Calculated properties

Within r2SCAN+rVV10 on rev-vdW-DF2 geometries, an ordered monolayer of the phosphonic acid C6H7O3P (R-PO(OH)2 → RPO3H* + H*, R = phenyl, H* on a surface anion) on clean β-Ga2O3(010) (2.91 molecules per nm², 2 per cell) (remark: this kind of calculation missed its lab check; such changes were mostly too negative; protons moved, so the layer isn't quite the equation's product; includes a rearrangement of the surface) is found to have a vacuum level shift ΔE_vac on coating, excluding band bending of -1.09 eV.
Within HSE06 ΔSCF, an O atom (bonded to 4 Zr at 2.11 to 2.50 Å; 2.1 Å from the defect's centre; 4.4 Å into the amorphous ZrO2 from the interface) at an O vacancy (charge +2; 5.5 Å into the amorphous ZrO2 from the interface) in a stack of amorphous ZrO2 on amorphous Al2O3 (remark: atoms' shifts narrowly missed their lab check; one small model of the interface; includes a wider rearrangement of the stack) is found to have a ΔE_B(O 1s) referenced to the average line position inside the a-ZrO2 layer without the defect of 0.70 eV.
S on O's site next to interstitial F in α-quartz SiO2 [P3221] (charge 0, spin 1/2, about C1 symmetry, nucleus: O with 2 Si at 1.61 to 1.62 Å, 2.88 Å from the atom with the most spin) was studied in PBEsol on HSE06 geometries, where its a_iso(¹⁷O) equals -13.8 MHz, its electron–nuclear dipolar coupling constant T for ¹⁷O (A∥ = A_iso + 2T) equals -4.58 MHz, its oxygen-17 quadrupole coupling constant (QCC) equals -5.10 MHz and its Voronoi spin population of the atom equals 0.033 electrons.
Within RPBE at r2SCAN's lattice, a substitutional chlorine impurity at the oxygen site in alpha-Al2O3 (charge +1, C2 symmetry) is found to have a mean Cl–Al distance (defect Cl to 2 Al neighbours) of 2.125 angstrom.
Within RPBE//r2SCAN+rVV10, the reaction Ga(acac)2* + F* + Hacac(g) → Ga(acac)3* + HF(g) at a top Ga atom (originally bonded to 6 F) on GaF3(01-12) at its sixfold site (2.01 nm² cell) (remark: not checked against measurements; a state may be metastable) is found to have a ΔE_uptake of the ligand of 1.61 eV.
the reaction MoCl4* + SiCl3* → MoCl3* + SiCl4* on the Si-terminated Mo5Si3(110) surface was studied in harmonic transition-state theory on r2SCAN+rVV10//rev-vdW-DF2 (remark: the same calculation in rev-vdW-DF2 missed its lab check on barriers; a bond is so stretched that an adsorbate may be little more than its pieces; close to its periodic image, so may depend on the cell's size; the barrier may be far too high, as the path may not begin at the reactant's lowest pose; the path's real top is probably higher; only an estimate, as no saddle converged), where its 200 °C forward rate constant per site at unit coverages, log10(k/s⁻¹) equals -8.9, its 300 °C forward rate constant per site at unit coverages, log10(k/s⁻¹) equals -5.1 and its 400 °C forward rate constant per site at unit coverages, log10(k/s⁻¹) equals -2.4.
Within r2SCAN on r2SCAN+rVV10 geometries, the reaction Al-O + H2 → Al-H + H-O of one molecule with one Al-O bond in amorphous Al2SiO5 (lowest found in a search over such bonds) (remark: barely checked against measurements; a learned potential made the glass; probably about 0.2 eV too low, to judge by coupled cluster on molecules; the search is unsure in glasses with a metal) is found to have a saddle-point energy (isolated molecule + pristine glass taken as zero) of 0.74 eV.
the polar Pca2₁ phase of HfO2 with 6.25 cat.% Lu and compensating vacancies on 1.56% of O sites ((001) film at -2% biaxial strain, one quasi-random Hf30Lu2O63 cell, uniform polarization reversal through the tetragonal structure) was studied in LDA (remark: the same calculation in r2SCAN+rVV10 missed its lab check; real films switch at far lower fields), where its E_c (intrinsic, max. path slope, forward) equals 14.0 MV/cm and its intrinsic coercive field from the maximum slope of the switching path, backward equals 12.0 MV/cm.
Within LAK on r2SCAN geometries, an O atom (bonded to 2 In, 1 Ga and 1 Zn; 2.76 Å from the defect) at an O vacancy holding two H (charge 0; as two H on metals; the missing O was bonded to 2 In and 1 Zn; nearest metals Zn at 2.0 Å, In at 2.1 Å, Zn at 2.9 Å, In at 3.1 Å and Zn at 3.4 Å) in amorphous phase of In-Ga-Zn-O with 2:1:2 cation stoichiometry (remark: such values missed their lab check; a learned potential made the glass; includes a lasting rearrangement of the glass) is found to have a ¹⁷O C_Q of -2.24 MHz.
Within r2SCAN on HSE06 geometries, a nitrogen–vacancy defect pair (N_B–V_B) in h-BN [#194] (at the measured lattice, charge +1, spin 1, about C2v symmetry, nucleus: B with 3 N at 1.42 to 1.44 Å, 2.5 Å from the atom with the most spin, mean of 2 alike) (remark: in a test radical the isotropic part was over 25% off the all-electron value) is found to have an isotropic hyperfine parameter a for ¹¹B of -1.22 MHz and a ¹¹B anisotropic hyperfine constant b (A∥ = a + 2b) of -0.58 MHz.
A Ga atom (bonded to 4 O; 3.29 Å from the defect) at an O vacancy with one H 2.6 Å away (charge -1; as H on metal; the missing O was bonded to 3 Ga; the metals nearest to the vacant site are Ga at 1.4 Å, Ga at 1.6 Å, Ga at 2.2 Å, Ga at 3.4 Å and Zn at 3.4 Å) in amorphous Ga-Zn oxide (Ga:Zn = 2:1) was studied in HSE06 on r2SCAN geometries (remark: such values missed their lab check; a learned potential made the glass; metals trap two of the electrons), where its gallium-71 quadrupolar coupling C_Q equals -12.7 MHz.
Within r²SCAN, an O atom (bonded to 2 Ga and 1 Zn; 3.72 Å from the defect) at an O vacancy with two H 2.2 and 4.7 Å away (charge +2; as one H on metal and a hydroxyl; the missing O was bonded to 2 In, 1 Ga and 1 Zn; the metals nearest to the vacant site are Zn at 2.0 Å, Ga at 2.1 Å, In at 2.5 Å, In at 2.9 Å and Ga at 3.2 Å) in amorphous phase of In-Ga-Zn-O with 1:2:1 cation stoichiometry (remark: such values missed their lab check; a learned potential made the glass) is found to have a ¹⁷O C_Q of 5.49 MHz and a η (EFG) of 0.52.
An O atom (neighbours Ga at 1.88 Å (which has 4 O), Ga at 1.91 Å (4 O), In at 2.19 Å (4 O); 2.44 Å from the defect) at an O vacancy holding one H (charge 0; as H on metal; the missing O was bonded to 3 In; nearest metals In at 2.1 Å, In at 2.2 Å, In at 2.3 Å, Ga at 3.0 Å and Zn at 3.4 Å) in amorphous phase of In-Ga-Zn-O with 4:2:3 cation stoichiometry was studied in HSE06 on r2SCAN geometries (remark: a learned potential made the glass; it may ionize in a larger cell; this form is never the stable one in HSE06), where its l = 0 component of the spin population in the atom's PAW augmentation sphere equals 0.012 electrons and its n_p↑ − n_p↓ within the atomic PAW sphere equals 0.050 electrons.
The reaction Hf-O + H2S → Hf-SH + H-O of one molecule with one Hf-O bond in HfSiO4 glass (at one 2 Å bond picked for a low transition state, with the attacked Hf bonded to 6 O, and the leaving O to 1 Si and 1 Hf at an angle of 164° to the bond) was studied in r2SCAN on r2SCAN+rVV10 geometries (remark: not checked against measurements; a learned potential made the glass; other bonds change too; the search is unsure in glasses with a metal), where its energy of the pre-reaction complex relative to the gas-phase molecule and the bare glass equals -0.66 eV.
Interstitial As in MgO [Fm-3m] (charge -1, no free-carrier scattering, 1e20 defects/cm³) was studied in PBEsol (partly with r2SCAN force constants) + T-matrix and Boltzmann transport (remark: the same calculation in r2SCAN missed its lab check on dopants that give free carriers; the defect's scattering is probably a little low), where its lattice contribution to thermal conductivity at 300 K including boundary scattering with L_b = 20 nm equals 13.0 W/(m K), its lattice contribution to thermal conductivity at 300 K including boundary scattering with L_b = 100 nm equals 17.9 W/(m K) and its lattice contribution to thermal conductivity at 300 K including boundary scattering with L_b = 1000 nm equals 22.3 W/(m K).
The reaction Zr* + 4 F* + 4 Si(CH3)3(OCH3)(g) → Zr(OCH3)4(g) + 4 SiF(CH3)3(g) at the added Zr atom (originally bonded to 6 F) on β-ZrF4(100) carrying one extra ZrF4 formula unit (1.54 nm² cell) was studied in rev-vdW-DF2//r2SCAN+rVV10 (remark: r2SCAN+rVV10 missed its lab check on which materials etch), where its ΔE_overall per atom removed equals 1.14 eV.